Computed values

According to r²SCAN, nowackiite (Zn3Cu6As4S12) has an effective LO phonon energy ħω_LO of 34 meV. At the r²SCAN level, Sr3C3Te (P-6m2) shows an effective LO phonon energy ħω_LO of 29 meV. At the r²SCAN level, CoSi3P3 (P21) shows an effective LO phonon energy ħω_LO of 46 meV. At the r²SCAN level, BeCdS2 (Pmc21) shows an effective LO phonon energy ħω_LO of 45 meV.